DFT results

| formula | symmetry | case | observed | functional | remark | result |
|---|---|---|---|---|---|---|
| FeZn$_2$Si | Fm-3m | - | - | DFT-PBE | not the ground state | net magnetic moment μ 0.50 μ_B/atom |
| H$_{12}$CuSnN$_2$O$_6$ | P-1 | (100)-plane biaxial strain: -1.5% | - | PBEsol+D3 | - | reciprocal of the direction-averaged inverse hole effective mass 2.562 m_0; largest on-site spin moment 0.581 μB |
| RhBaSrO$_4$ | I4mm | - | - | SCAN | doubtful: it includes the strain energy of another functional's geometry | ΔH$_f$ -2.22 eV per atom |
| W$_4$Se$_5$Te$_3$ | P3m1 | - | - | GLLB-SC | - | effective mass of electrons 0.50 m_0 |
| TiC | Fm-3m | keeping the HfC lattice | unstrained TiC (NaCl structure, Fm-3m): bulk modulus = 242 GPa (from elastic constants) | DFT-PBE | - | compression modulus 104 GPa |
| AlCr$_3$B$_4$ | Pmmm | - | - | DFT (LDA) | - | ΔH$_f$ -0.51 eV per atom |
| Ga$_3$P$_2$As | P3m1 | (0001)-plane biaxial strain: -1.6% | - | GW (G₀W₀@PBE) | - | computed minimum direct band gap 1.926 eV |
| Mg$_2$Cd$_2$S$_3$Te | Pmmm | under an applied pressure of 4 GPa | - | r2SCAN+D4 | - | mean density of states in a window of roughly ±0.2 eV centred on E$_F$ 0.053 states/eV per atom |